Calculated properties

* hexagonal La₂O₃ [P3̄m1], oxygen-site nitrogen complexed with lanthanum-site yttrium, charge 0, spin 1/2, on the O site with 6 La at a mean 2.73 Å, about Cs symmetry, nucleus: O with 4 La at 2.37 to 2.45 Å, 3.16 Å from the atom with the most spin: HSE06 smallest-magnitude principal value of the ¹⁷O hyperfine tensor 0.23 MHz, intermediate-magnitude principal value of the ¹⁷O hyperfine tensor 0.31 MHz, ¹⁷O HFC principal value Aii (greatest in magnitude) -4.54 MHz, core spin-polarisation contribution to A_iso(¹⁷O) 1.06 MHz